Simulation summary

HSE06 on r2SCAN geometries gives an In atom (bonded to 5 O; 2.47 Å from the defect) at an O vacancy (charge +2; the missing O was bonded to 4 In; nearest metals In at 2.2 Å, In at 2.4 Å, In at 2.5 Å, In at 2.8 Å and Zn at 3.3 Å) in amorphous In-Ga-Zn oxide (In:Ga:Zn = 3:1:1) (remark: such values missed their lab check, which had only other elements; a learned potential made the glass; includes a lasting rearrangement of the glass) a ¹¹⁵In C_Q of 177 MHz.

r2SCAN with a full core hole gives an O atom (neighbours Zn at 1.94 Å (which has 4 O), Zn at 1.96 Å (4 O), Zn at 2.12 Å (4 O), Zn at 2.12 Å (4 O)) in amorphous gallium zinc oxide with an atomic Ga:Zn ratio of 1:2 (quenched sample no. 1, free of defects, convolved with a 1 eV broadening function, energies calibrated on the observed peak of ZnO) (remark: such values missed their lab check; a learned potential made the glass) an E_onset (O K-edge, σ = 0.25 Mb) of 531.77 eV, an O K-edge XAS centroid (528–548 eV) of 538.34 eV, an oxygen K-edge absorption peak energy (1st of 2 peaks) of 534.0 eV and an energy of the 2nd of 2 peaks in the O K-edge XANES of 544.9 eV.

r2SCAN on HSE06 geometries predicts that the lithium–scandium complex (LiMg–ScMg) in magnesia (space group Fm-3m, cubic) (charge +1, spin 1/2, about Cs symmetry, nucleus: O with 5 Mg at 2.06 to 2.11 Å and 1 Li at 2.07 Å, 2.99 Å from the atom with the most spin, mean of 2 alike) (remark: HSE06, which gave the structure, may spread the hole too far) has a ¹⁷O CQ of -1.26 MHz and an atomic spin population (Voronoi partitioning) of 0.067 electrons.

HSE06 hybrid DFT gives an interstitial argon atom (Ar_{i}) in zinc-blende ZnSe (space group F-43m, cubic) (using elemental reference phases for the atomic chemical potentials) (remark: a lower state may be missing; not checked against measurements) a defect formation energy at mid-gap of 4.12 eV, a lowest-formation-energy charge state at midgap of 0.00 e, a formation energy in the +2 charge state with the Fermi level at the valence band maximum of 2.78 eV and a formation energy in the 0 charge state with the Fermi level at the valence band maximum of 4.12 eV.